Simulation summary

DFT (PBEsol) predicts that hexagonal intermetallic Ir₇Pd₂ (P-62m) (in the unit cell of Ni₇Pd₂) has a compression modulus of 844 GPa. CAM-B3LYP gives tetragonal cesium silver oxide (CsAgO) (I4/mmm) a compression modulus of 24 GPa. DFT (PBEsol) gives orthorhombic intermetallic TiTaNi₂Al₄ (Pmm2) a compression modulus of 147 GPa. rVV10 predicts that rhombohedral niobium sulfide (NbS₂) (R-3m) has a compression modulus of 46 GPa. As measured, NbS2 (phase not stated) has a bulk modulus of 57 GPa. GFN1-xTB (tight binding) predicts that orthorhombic gallium aluminum nitride (Ga₅AlN₆) (Pmm2) has a compression modulus of 98 GPa. Stillinger-Weber (force field) gives rhombohedral ordered CdS₀.₂₅Te₀.₇₅ (R3m) a compression modulus of 47 GPa. EAM (force field) predicts that trigonal intermetallic Fe₂Co₃Pt (P-3m1) has a compression modulus of 232 GPa. MACE-MPA-0 (machine-learned potential) gives rhombohedral aluminum vanadium chromium nitride (Al₂VCr₂N₅) (R3m) a compression modulus of 186 GPa. MACE-MPA-0 (machine-learned potential) gives VCu3 (P63/mmc) (remark: not the ground state) a compression modulus of 131 GPa. MACE-MPA-0 (machine-learned potential) gives rhombohedral intermetallic Ba₂Cu₃ (R-3m) a compression modulus of 26 GPa. SevenNet-l3i5 (machine-learned potential) predicts that hexagonal intermetallic Y₃FeMg₅ (P-62m) (remark: not the ground state; doubtful: it relaxed to a cell whose proportions differ from the given one's by over 8%) has a compression modulus of 46 GPa. MACE-MPA-0 (machine-learned potential) predicts that CdZn7Te8 (P3m1) has a compression modulus of 45 GPa.